Simulation summary

gas-phase reaction Ir(hfac)(chd) + NH3 → Ir(NH2)(chd) + Hhfac, chd: 1,3-cyclohexadiene, hfac: hexafluoroacetylacetonato
functional: ωB97M(2)//PBE0-D3(BJ)
remark: not checked against measurements
reaction enthalpy at 298 K: 131.2 kJ/mol

the gas-phase reaction MoCl5 → MoCl4 + Cl
functional: PBE0-D3(BJ)
reaction enthalpy at 298 K: 181.7 kJ/mol
reaction entropy at 298 K and 1 bar: 137 J/(mol K)

gas-phase oxidative-addition pathway from Ru(CO)₄ + SiH₂Cl₂ to RuH(SiHCl₂)(CO)₄
functional: ωB97M-V//ωB97X-D3(BJ)
remark: this method missed its lab check on transition metals' reaction enthalpies
reaction enthalpy at 298 K: -170.2 kJ/mol
Gibbs energy of reaction at 100 °C and 1 bar: -103.4 kJ/mol
Gibbs energy of reaction at 200 °C and 1 bar: -85.0 kJ/mol
Gibbs energy of reaction at 300 °C and 1 bar: -66.7 kJ/mol
Gibbs energy of reaction at 400 °C and 1 bar: -48.5 kJ/mol

gas-phase reaction Sb(OMe)3 → SbH(OMe)2 + HCHO
functional: ωB97M(2)//PBE0-D3(BJ)
remark: not checked against measurements
reaction enthalpy at 298 K: 142.0 kJ/mol

the gas-phase reaction Cu(NEt2) → CuH + EtN=CHMe
functional: ωB97M(2)//PBE0-D3(BJ)
remark: not checked against measurements
reaction enthalpy at 298 K: 62.1 kJ/mol

gas-phase reaction Zr(OMe)3(OiPr) → ZrH(OMe)3 + Me2CO
functional: r²SCAN-D4//PBE0-D3(BJ)
remark: not checked against measurements
reaction enthalpy at 298 K: 216.2 kJ/mol

gas-phase reaction Al(CH3)2Cp → Al(CH3) + cyclo[CH(CH3)CHCHCHCH]
functional: PBE0-D3(BJ)
remark: not checked against measurements
reaction enthalpy at 298 K: 237.2 kJ/mol
reaction entropy at 298 K and 1 bar: 138 J/(mol K)

gas-phase reaction IrBr3 + SiH4 → IrHBr2 + SiH3Br
functional: PBE0-D3(BJ)
remark: not checked against measurements; a ground state's spin is unsure
reaction enthalpy at 298 K: -73.2 kJ/mol
reaction entropy at 298 K and 1 bar: 16 J/(mol K)